DFT results

Au6InBi5 in No. 155 by r2SCAN (remark: doubtful) → formation energy referenced to the P63/mmc phases of AuBi and AuIn 7.263 meV/atom
Au2InBi in No. 187 by PBEsol (remark: doubtful) → formation energy referenced to the P63/mmc phases of AuBi and AuIn 12.75 meV/atom